Simulation summary

r2SCAN ΔSCF on HSE06 geometries predicts that a Si atom (bonded to 4 Si at 2.31 to 2.39 Å; 1.4 Å into the Si from the interface) in a stack of Si(111) with an overlayer of Si<sub>3</sub>N<sub>4</sub> (remark: atoms' shifts narrowly missed their lab check; one small model of the interface; the frozen core made Si's shifts 12% too large in test molecules) has a Si 2p core-level shift with respect to the mean binding energy in the silicon interior of -0.16 eV.